[DFT (r2SCAN)] Ti2MoN3 (No. 71), at 6 GPa: mean atomic volume = 9.5 Å³ per atom
[hybrid DFT (HSE06)] Hf7Co6 (No. 166): mean atomic volume = 16.0 Å³ per atom
[DFT (r2SCAN)] Zr4NiPt3Ge4 (No. 6), +3% uniaxial strain along [010]: mean atomic volume = 16.9 Å³ per atom
[DFT (r2SCAN)] PbCdSnS3 (No. 44): mean atomic volume = 24.0 Å³ per atom